formula	space group	case	theory	remark	result
Pd5SnSi(100)	P4/mmm	top layer Pd3Si, then Pd2Sn and, on the other side, top layer Pd2Sn, then Pd3Si	r²SCAN	-	mean surface energy 1.55 J/m²; mean tensile surface stress averaged over directions 1.6 N/m
CaBi2O4	C2/c	Ni(Ca) defect, crystallographic site 8f, atomic coordinates (0.21, 0.21, 0.34)	r2SCAN with HSE06 band edges	-	emission width at 300 K (electron capture at charge +1) 0.59 eV
MoO3	Pna21	N on O's site, site 4a at 0.25 0.27 0.04	r2SCAN with HSE06 band edges	-	zero phonon line (electron capture at charge 0) 1.61 eV; relaxation energy (electron capture at charge 0) 0.99 eV; mean phonon energy (electron capture at charge 0) 71 meV; lower bound on the Huang Rhys factor (electron capture at charge 0) 14.0; classical barrier to nonradiative capture (electron capture at charge 0) 0.09 eV
PrBO3	Pnma	Si(B) defect	r2SCAN with HSE06 band edges	-	zero phonon line (hole capture at charge 0) 3.70 eV; relaxation energy (hole capture at charge 0) 1.61 eV; mean phonon energy (hole capture at charge 0) 74 meV; lower bound on the Huang Rhys factor (hole capture at charge 0) 21.8; classical barrier to nonradiative capture (hole capture at charge 0) 0.67 eV; emission peak if radiative (hole capture at charge 0) 2.08 eV
CaGa2Se4	I422	Ca(Ga) defect, in the growth limit that most favours this defect	r2SCAN+rVV10 with HSE06 band edges	further charges may be stable	formation energy with Fermi level at valence band top (charge +3) 0.95 eV; formation energy with Fermi level at valence band top (charge +1) 1.37 eV; formation energy with Fermi level at valence band top (charge 0) 1.61 eV; formation energy with Fermi level at valence band top (charge -1) 2.86 eV
shandite (Ni3Pb2S2)	-	(01-12) surface plane, top layer half a plane of NiPb2, then S	r²SCAN	-	outer atoms move out from slab middle (Ni) -0.35 Å; outer atoms move out from slab middle (Pb) -0.21 Å
Na6CdCl8	Fm-3m	Mg on Na's site	r2SCAN with HSE06 band edges	further charges may be stable	transition level above valence band (+1/0) 4.02 eV; transition level below conduction band (+1/0) 1.58 eV
AuV2S4(031)	Imm2	top layer S, then S and V and, on the other side, top layer V, then S and Au	r²SCAN	-	mean surface energy 0.79 J/m²; mean tensile surface stress averaged over directions 1.0 N/m
Hf5Si4(110)	P41212	top layer Hf5Si4, then 2 Si	r²SCAN	-	surface energy 2.0 J/m2
CaAlTaO5	C2/c	(11-2) surface, ending in O over O and CaAlO, from the bulk band edges	HSE	-	ionization energy 8.8 eV
wurtz-stannite Cu2HgSiS4	-	Si(Cu) defect	r2SCAN with HSE06 band edges	further charges may be stable	transition level above valence band (+3/+1) 0.56 eV; transition level below conduction band (+3/+1) 1.08 eV
BaCuScS3	Cmcm	Mg(Cu) defect	r2SCAN with HSE06 band edges	-	transition level above valence band (+1/0) 1.74 eV; transition level below conduction band (+1/0) 0.03 eV
PdGeSeS2(100)	C2/m	top layer S, then S and Pd	r2SCAN+rVV10	-	outer atoms move out from slab middle (S) 0.01 Å
TiGeSi(001)	Cmcm	top layer TiGeSi, then TiGeSi	r²SCAN	-	outer atoms move out from slab middle (Ti) -0.13 Å; outer atoms move out from slab middle (Ge) 0.19 Å; outer atoms move out from slab middle (Si) -0.07 Å
BaFeN2(010)	Cmce	top layer Fe, then 2 N, from the bulk band edges	HSE	-	ionization energy 4.3 eV
LaScSb	I4/mmm	dilute Al impurity	r2SCAN+rVV10	it replaces Sb	heat of solution at saturation 0.29 eV; change of volume -1.2 Å³ per solute atom
SmMg2H7(101)	P41212	top layer 3 H, then H, from the bulk band edges	HSE	4f levels left out	ionization energy 5.9 eV
HfI4	C2/c	Te on I's site, site 8f at 0.17 0.12 0.37	r2SCAN+rVV10 with HSE06 band edges	-	zero phonon line (electron capture at charge 0) 1.60 eV; relaxation energy (electron capture at charge 0) 0.55 eV; mean phonon energy (electron capture at charge 0) 15 meV; lower bound on the Huang Rhys factor (electron capture at charge 0) 37.3; classical barrier to nonradiative capture (electron capture at charge 0) 0.51 eV; emission peak if radiative (electron capture at charge 0) 1.05 eV
CdZnTe2	R3m	F on Te's site, site 3a at 0 0 0.13, in the growth that favours it most	r2SCAN+rVV10 with HSE06 band edges	-	formation energy with Fermi level in mid gap 1.69 eV
YSc2In3Se6	C2/m	H(i) defect, in the growth limit that most favours this defect	r2SCAN+rVV10 with HSE06 band edges	-	formation energy with Fermi level at valence band top (charge +1) 2.30 eV; formation energy with Fermi level at valence band top (charge 0) 1.59 eV; formation energy with Fermi level at valence band top (charge -1) 1.59 eV
ThMoB4(110)	Cmmm	top layer 2 B, then Th	r²SCAN	-	outer atoms move out from slab middle (B) -0.15 Å
Ti3Sn7O20	Cmmm	H(i) defect, in the growth limit that most favours this defect	r2SCAN with HSE06 band edges	further charges may be stable	formation energy with Fermi level in mid gap -0.18 eV
Si2Se3S	Cm	Vac(Se) defect, lattice site 2a (0.12 0 0.35), growth environment most favourable for its incorporation	r2SCAN+rVV10 with HSE06 band edges	-	formation energy with Fermi level in mid gap 1.49 eV
Ge	-	S(i) diffusion, q = 0	CCSD(T) embedded in RPA+	The program warned of gap_may_close	migration barrier (in all three dimensions) 1.52 eV